Zr3C2H in P-3m1 | LDA | net moment: 0.00 μB per atom
ZnSe (zinc monoselenide) | r²SCAN+rVV10 | density: 5.34 g/cm³ | energy above competing phases: -494 meV/atom | cohesive energy: 3.02 eV/atom [experiment: density = 5.26 g/cm³ (300 K), cohesive energy = 2.58 eV per atom (heats of formation)]
Sr2CuO2Cl in R-3m | r²SCAN+rVV10 | bulk modulus: 58 GPa
realgar (As4S4) in P21/c, (11-1) surface | r²SCAN+rVV10 | surface energy: 0.16 J/m²
Sr7PbTa16O48 in Cm | r²SCANh | calculated band gap with spin-orbit coupling: 4.18 eV | density: 7.87 g/cm³ | energy above competing phases: 1 meV/atom
Cu2CdSnTe4 in I-42m | HSE06 with spin-orbit coupling where it matters, averaged at 300 K, over all directions | mean hole mass in HSE06: 0.42 mₑ
ScAgSn in P-62m | r²SCAN, harmonic | lowest optical phonon at Γ (negative if imaginary) by r2SCAN: 48 cm⁻¹ | highest phonon at Γ without the LO shift by r2SCAN: 213 cm⁻¹ | lowest phonon among the waves that double the cell (negative if imaginary) by r2SCAN: 16 cm⁻¹ | most imaginary phonon (negative, or 0 if there is none) by r2SCAN: 0 cm⁻¹ | top of the phonon spectrum by r2SCAN: 213 cm⁻¹ | mean phonon frequency by r2SCAN: 132 cm⁻¹
Ag2GaSe3 in Cc, (110) surface | RPBE (remark: relaxed again to a volume 10% larger than its try's) | adsorption energy of OH by RPBE: 0.74 eV
W5Si3 in I4/mcm | r²SCAN+rVV10 | bulk modulus: 293 GPa
ScMnAl4 in I4/mmm | r2SCAN | shear modulus: 82 GPa | Young's modulus: 190 GPa
FeNiPt2 in P4/mmm | r2SCAN | largest atomic moment: 3.48 μB | magnetisation: 1.11 T | size of the spin polarisation at Fermi level: 52 %
Sr3AlSbO7 in I4mm | HSE06 | complexity factor of the electrons in HSE06: 1 | electron mass in HSE06, in the lightest direction: 0.45 mₑ | electron mass in HSE06, in the heaviest direction: 1.20 mₑ | least vertical distance from the electrons' band to the next, near its edge, in HSE06: 2.46 eV | assured complexity factor of the electrons in HSE06: 1 | assured density-of-states mass of the electrons in HSE06: 0.58 mₑ
B2 IrAl(110) slab | RPBE | adsorption energy of O by RPBE: 0.04 eV
Pb2Bi2Te5 in P-3m1, neutral vacancy on the tellurium sublattice (V_{Te}), tellurium-rich environment | r²SCAN+rVV10 | defect formation energy: 1.98 eV
Be2(BO3)(OH)·H2O in P1 | r²SCAN+rVV10 | energy of formation: -2.16 eV per atom
MnSn2O6 in P4_2/mnm | HSE06 | calculated band gap: 2.55 eV
SrZnAsF in P4/nmm | r2SCAN | volume: 19.1 Å³ per atom
CoIn11Mo12O48 in Cm | r²SCAN+U | bulk modulus: 195 GPa
Bi2Sn3Te6 in R-3m | the study of doping limits (r²SCAN+rVV10, against HSE06's band edges) | n-type doping limit below the conduction-band bottom: 0.41 eV | p-type doping limit above the valence-band top: -0.19 eV
Pd4GaGe3 in Pm | r2SCAN | mean energy of a set of vacancies: 1.20 eV
cinnabar-type mercury(II) selenide | G0W0 from r²SCAN (with r²SCAN's spin-orbit coupling added) | calculated excess of the least direct gap over the band gap by G0W0 with spin-orbit coupling: 0.05 eV
TiSn4O10 in P-1 | r2SCAN | energy of formation: -2.14 eV per atom
Hf6N in P-31m | r2SCAN | volume: 19.6 Å³ per atom
Tb3PSe2 in Immm | r2SCAN | bulk modulus: 86 GPa
PrTaO4 (praseodymium orthotantalate) in I4_1/amd | HSE06 (remark: 4f levels left out) | calculated least direct gap: 6.13 eV
Sc2MgO(10-14) slab in R-3m | r2SCAN | surface energy: 1.03 J/m²
Gd3Si2O8Br in Ima2 | r2SCAN | bulk modulus: 105 GPa
Tl2BaO2 in R-3m | DD-r²SCANH with spin-orbit coupling | excess of the least direct gap over the band gap by DD-r2SCANH: 0.19 eV
YCu9Ga2 in I4_1/amd | r2SCAN | bulk modulus: 131 GPa
VFe in Pm-3m, (110) surface, no spin | r2SCAN | surface energy: 2.29 J/m²
MgIr4B4(150) slab in P4_2/n | r2SCAN | surface energy: 1.51 J/m²
InSnSb in P3m1 | r²SCAN+rVV10 | energy of formation: -0.02 eV per atom